| Compound | Space group | Case | Functional | Remark | Result |
|---|---|---|---|---|---|
| Sr$_{2}$ZrSnO$_{6}$ | I4/m | in the unit cell of Ba$_{2}$ZrSnO$_{6}$ | r²SCAN | doubtful | directional harmonic mean hole mass ⟨1/m$_{h}$*⟩⁻¹ 2.126 m_0 |
| Hf$_{2}$SSe$_{2}$Te | P3m1 | -2.4% (0001) biaxial strain | PBE+D3(BJ) | - | density of states within about 0.2 eV of the Fermi energy 0.241 states/eV per atom; E$_{strained}$ − E$_{unstrained}$ 12.86 meV per atom; ⟨σ$_{∥}$⟩ (tension positive) -3.467 GPa |
| TaW | R-3m | - | GGA-PBE | - | theoretical density 17.76 g/cc; average nearest-neighbor distance 2.797 angstrom; unit cell dimension a 9.192 angstrom; c-axis length 5.593 angstrom |
| Hf5TaN6 | Amm2 | - | SevenNet-0 (machine-learned potential) | without LO-TO splitting | highest phonon wavenumber at q = 0 (without LO–TO splitting) 638 1/cm |